Computed values

At the ωB97M-V//ωB97X-D3(BJ) level, the gas-phase dissociation Si(O)MeCl⁻ → SiMeCl + O⁻ (remark: not checked against measurements) shows an E_diss at 0 K of 5.55 eV.

According to rev-vdW-DF2, an ordered monolayer of the thiol C10H5F17S (R-SH → RS* + H*, R = 1H,1H,2H,2H-perfluorodecyl, H* on a surface anion) on bare wurtzite ZnO(10-10) (1-molecule cell, 2.98 molecules/nm²) (remark: this kind of calculation missed its lab check) has a d_SAM (top uncoated-surface atom to top adsorbate atom, excl. H) of 12.5 angstrom.

At the optB88-vdW//rev-vdW-DF2 level, the reaction Ti(NH)Cl2* → Ti(NH)Cl* + Cl* on N/Ti-terminated TiN(100) (remark: this method puts whole depositions too far uphill) shows an energy change of the surface reaction, each species adsorbed on its own of 0.88 eV.

At the HISS level, low-density amorphous InGaZnO₄ (mass density 5.53 g/cm³) containing an H_i defect (remark: a learned potential made the glass; not checked against measurements; only 11 of 32 sites gave a value; in r2SCAN it would probably ionise first at some sites; a larger cell would probably lower r2SCAN's barrier at some sites) shows a standard deviation over sites of the lowest single-hop barrier, charge -1, from H on metal to a hydroxyl of 0.34 eV.

At the TASK on r2SCAN geometries level, Si₃Ge (P-4m2) with a substitutional B concentration of 3.8×10²⁰/cm³ (3.12% of Ge lattice sites) (ordered alloy, periodic dopants in charge state q = 0, undoped lattice parameters from r2SCAN, w/o SOC) (remark: the same calculation in HSE06 missed its lab check) shows a theoretical host band gap change from the same number of free holes alone (jellium countercharge, no dopant atoms) of 0.008 eV, a hole effective mass from the plasma frequency (undoped host in jellium, same p) of 0.295 m₀ and an unscreened plasma energy of the pristine host with as many holes and a uniform compensating background charge of 1.33 eV.

At the rev-vdW-DF2 level, splitting of chemisorbed Al(CH₃)₃F into adsorbed Al(CH₃)₃ and a fluorine adatom on Al-terminated RuAl(100) shows a dTS(Al-F), breaking bond of 3.36 angstrom, a modulus of the imaginary harmonic frequency of the transition structure on a rigid slab of 73 cm^-1, a net atomic Bader charges summed over the adsorbate in the transition state of -1.25 e and a zero-point energy correction to the forward activation energy of -0.02 eV.

According to DD-PBE0, Cl_i defect in amorphous In-Ga-Zn oxide, cation ratio In:Ga:Zn = 2:2:1 (EF = E_CBM, with respect to ½Cl₂, site geometry at charge -1: chloride ion, d(Cl–Zn) = 2.40 Å, d(Cl–In) = 2.54 Å) (remark: a learned potential made the glass; not checked against measurements; one site in one model; includes a lasting rearrangement of the glass) has a formation energy in charge state -1 of -0.90 eV.

At the r2SCAN-D4//ωB97X-D3(BJ) level, the removal of CF₃ from gaseous CF₃SO₃H to leave SO₂(OH) (parent molecule: trifluoromethanesulfonic acid) (remark: not checked against measurements) shows a bond dissociation energy (BDE) at 0 K of 2.59 eV.